Computed values

MS-B86bl gives cubic TaW2 (space group Fd-3m) a formation energy of 0.1 eV/atom. GGA-PBEsol gives monoclinic Sc8MnCu2 (space group C2/m) a formation energy of -0.1 eV/atom.